C$_{12}$H$_{30}$I$_4$N$_2$ (space group C2/m, No. 12) (at 1.5 GPa) was studied in HISS+SOC (remark: doubtful), where its hole mass (harmonic mean over directions) equals 1.661 m_e.

Within HSE, MoAsP (space group Pca2$_1$, No. 29) (-1% biaxial strain in the (001) plane) is found to have a volume of 15 Å³ per atom.

Within HSE, NiSr$_3$O$_4$ (space group R-3c, No. 167) (on the lattice of Ba3NiO4) is found to have a calculated band gap of 3.6 eV.

In experiments on NbC (NaCl type, Fm-3m), the Debye temperature is 740 K (from elastic constants). Within GGA-PBEsol, NbC (space group F-43m, No. 216) is found to have a longitudinal speed of sound in a polycrystal of 7.003 km/s, a transverse speed of sound in a polycrystal of 3.274 km/s and an elastic Debye temperature of 457.2 K.

PbZrSr$_2$O$_6$ (space group P2$_1$/c, No. 14) was studied in r²SCAN, where its mean electron effective mass equals 0.47 electron masses.

Within GGA-PBEsol, CsH (space group Pm-3m, No. 221) (+2% biaxial strain in the (111) plane) (remark: without LO-TO splitting) is found to have a highest zone-center phonon frequency of 397 cm⁻¹.

stishovite (SiO2) (space group P42/mnm) was studied in non-SCC DFTB (tight binding), where its energy relative to the Pa-3 structure equals -368.1 meV/atom.

Within LDA, TaCoSi (space group F-43m) is found to have a hole mass (harmonic mean over directions) of 0.646 m_e.

Within GGA-PBEsol, Pd$_3$CoMn$_2$ (space group Cmmm, No. 65) is found to have a volume of 14 Å³ per atom.

MoLaN$_3$ (space group P2$_1$/m, No. 11) (+2% biaxial strain in the (001) plane, other dimensions held) was studied in GGA-PBEsol, where its hole mass (harmonic mean over directions) equals 1.332 m_e, its energy relative to the unstrained cell equals 11.94 meV/atom and its mean in-plane stress, positive in tension equals 5.644 GPa.

GeSeTe (space group Immm, No. 71) was studied in rVV10, where its calculated band gap equals 0.0 eV.

C14H30Cl2N4O8 (space group P1) (at 2 GPa) was studied in M05-2X, where its calculated smallest direct gap equals 8.986 eV.